PBEsol gives tetragonal (P42/nmc) HfO2 with Ti on 3.12% of the cation sites (stress-free, one quasi-random Hf31TiO64 cell) (remark: the same calculation in r2SCAN+rVV10 missed its lab check; functionals disagree widely) an εr^S (static, mean) of 80.2, a minimum principal value of the static relative permittivity tensor at fixed strain of 18.4, an intermediate principal component of the static permittivity tensor (clamped) of 108.6 and a largest eigenvalue of the static dielectric tensor at fixed strain of 113.4.
HSE06 gives tetragonal (P42/nmc) ZrO2 with Mg on 3.12% of the cation sites and Nb on 6.25% of the cation sites (stress-free, one quasi-random Zr29Nb2MgO64 cell) (remark: the same calculation in r2SCAN+rVV10 missed its lab check) an εr^S (static, mean) of 56.8, a minimum principal value of the static relative permittivity tensor at fixed strain of 18.8, an intermediate principal component of the static permittivity tensor (clamped) of 73.0 and a largest eigenvalue of the static dielectric tensor at fixed strain of 78.7.
PBEsol gives the P21/c monoclinic phase of Hf₀.₅Zr₀.₅O₂ with Mg dopants at 3.12% of cation sites and charge-neutralizing O vacancies at 1.56% of sites (clamped to the polar phase's (001) plane at -1% biaxial strain, in its own lowest orientation, one quasi-random Zr16Hf15MgO63 cell) (remark: not checked against measurements) an εr^S (static, mean) of 18.6, a static permittivity normal to the film at fixed strain, with its long axis along the film's normal and its twofold axis in the film's plane of 15.8, a one third of the trace of the optical dielectric tensor of 5.08, a minimum principal value of the static relative permittivity tensor at fixed strain of 15.5, an intermediate principal component of the static permittivity tensor (clamped) of 19.7 and a largest eigenvalue of the static dielectric tensor at fixed strain of 20.6.
r²SCAN gives the P21/c monoclinic phase of Hf₀.₅Zr₀.₅O₂ with Al dopants at 6.25% of cation sites and charge-neutralizing O vacancies at 1.56% of sites (clamped to the polar phase's (111) plane at -2% biaxial strain, in its own lowest orientation, one quasi-random Hf15Zr15Al2O63 cell) (remark: not checked against measurements; the monoclinic phase is strongly distorted) an εr^S (static, mean) of 21.4, a static permittivity normal to the film at fixed strain, with its long axis at about 55° to the film's normal, its twofold axis at about 55° to the film's normal and the normal within its acute angle of 19.4, a one third of the trace of the optical dielectric tensor of 4.60, a minimum principal value of the static relative permittivity tensor at fixed strain of 15.6, an intermediate principal component of the static permittivity tensor (clamped) of 20.9 and a largest eigenvalue of the static dielectric tensor at fixed strain of 27.6.